Calculated properties

pyrargyrite (silver thioantimonite) | r2SCAN+rVV10 | calculated density: 5.86 g/cm^3 | formation energy ΔE_cp relative to the most competing phases: 15 meV per atom | E_coh: 3.27 eV/atom [expt.: density 5.79 g/cm³ (pyrargyrite)]
MgNiB4 (Cmmm) | r2SCAN meta-GGA | calculated density: 4.06 g/cm^3 | E_coh: 5.35 eV/atom | electronic DOS g(E_F): 0.298 per eV per atom
Sb4TeS5 (No. 26) | r2SCAN+D4 | calculated density: 4.72 g/cm^3
Ta3SiC (No. 63) | r2SCAN meta-GGA | calculated density: 13.67 g/cm^3 | formation energy ΔE_cp relative to the most competing phases: 12 meV per atom | E_coh: 7.91 eV/atom | electronic DOS g(E_F): 0.40 per eV per atom
PtSiS (No. 146) | r2SCAN+rVV10 | calculated density: 8.72 g/cm^3 | formation energy ΔE_cp relative to the most competing phases: 11 meV per atom | E_coh: 5.50 eV/atom
LuCu (No. 62) | r2SCAN+rVV10 | calculated density: 10.18 g/cm^3 | formation energy ΔE_cp relative to the most competing phases: 16 meV per atom | E_coh: 4.62 eV/atom | electronic DOS g(E_F): 0.65 per eV per atom
LiBaIrF6 (No. 14) | r2SCAN meta-GGA | calculated density: 5.96 g/cm^3 | E_coh: 4.61 eV/atom
Mg2MoRe2O12 (No. 60), treated as non-magnetic | r2SCAN meta-GGA | calculated density: 4.07 g/cm^3 | E_coh: 5.62 eV/atom
Sc2Zr6Ir (No. 148) | r2SCAN meta-GGA | calculated density: 6.88 g/cm^3 | E_coh: 5.70 eV/atom | electronic DOS g(E_F): 1.312 per eV per atom
AuInO2 (No. 166) | r2SCAN meta-GGA | calculated density: 9.68 g/cm^3 | formation energy ΔE_cp relative to the most competing phases: 26 meV per atom | E_coh: 4.05 eV/atom
Au3InO6 (C2/m) | r2SCAN meta-GGA | calculated density: 9.73 g/cm^3 | formation energy ΔE_cp relative to the most competing phases: -32 meV per atom | E_coh: 3.57 eV/atom
LaTh4GaAs4 (No. 87) | r2SCAN+rVV10 | calculated density: 8.62 g/cm^3 | formation energy ΔE_cp relative to the most competing phases: 47 meV per atom | E_coh: 5.88 eV/atom | electronic DOS g(E_F): 0.44 per eV per atom
Tl3MoF6 (I4/m) | r2SCAN meta-GGA | calculated density: 7.15 g/cm^3 | formation energy ΔE_cp relative to the most competing phases: 4 meV per atom | E_coh: 3.93 eV/atom
MoOF3 (molybdenum oxytrifluoride) (No. 8) | r2SCAN+U+rVV10 | calculated density: 4.52 g/cm^3 | formation energy ΔE_cp relative to the most competing phases: 2 meV per atom
TaVN (P4/nmm) | r2SCAN meta-GGA | calculated density: 11.81 g/cm^3 | formation energy ΔE_cp relative to the most competing phases: 62 meV per atom | E_coh: 6.81 eV/atom | electronic DOS g(E_F): 0.42 per eV per atom
Y3Ga3Cr2O12 (No. 230) | r2SCAN meta-GGA | calculated density: 5.54 g/cm^3 | formation energy ΔE_cp relative to the most competing phases: -12 meV per atom | E_coh: 6.01 eV/atom
Ba3Th3Cu6Sb8 (No. 146) | r2SCAN+rVV10 | calculated density: 8.25 g/cm^3 | E_coh: 4.40 eV/atom
PbSb4Te7 (P-3m1) | rev-vdW-DF2 | calculated density: 6.66 g/cm^3 | formation energy ΔE_cp relative to the most competing phases: 9 meV per atom
NaLiTlBi (No. 216) | r2SCAN+rVV10 | calculated density: 7.39 g/cm^3 | formation energy ΔE_cp relative to the most competing phases: 24 meV per atom | E_coh: 2.29 eV/atom
MnCoSi4 (No. 12) | r2SCAN meta-GGA | calculated density: 5.04 g/cm^3 | formation energy ΔE_cp relative to the most competing phases: 23 meV per atom | E_coh: 4.73 eV/atom
RbHg3Cd3GeAs3S12 (No. 146) | r2SCAN+rVV10 | calculated density: 4.87 g/cm^3 | E_coh: 2.95 eV/atom
BaSrAuP (F-43m) | r2SCAN+rVV10 | calculated density: 6.70 g/cm^3 | formation energy ΔE_cp relative to the most competing phases: 65 meV per atom | E_coh: 3.90 eV/atom
Ba2AuP (No. 225) | r2SCAN meta-GGA | calculated density: 6.82 g/cm^3 | formation energy ΔE_cp relative to the most competing phases: 41 meV per atom | E_coh: 3.78 eV/atom
Be2GeS4 (No. 121) | r2SCAN meta-GGA | calculated density: 2.95 g/cm^3 | formation energy ΔE_cp relative to the most competing phases: 37 meV per atom | E_coh: 4.16 eV/atom